Formula, Symmetry, Functional, Remark, "Energy of mixing ΔE_mix (reference states: Pt3Cu4 and Co3Cu4, both in space group R3) [meV/atom]"
triclinic Cu4Pt2Co, P1, DFT-r2SCAN, doubtful: it includes the strain energy of another functional's geometry, -33.30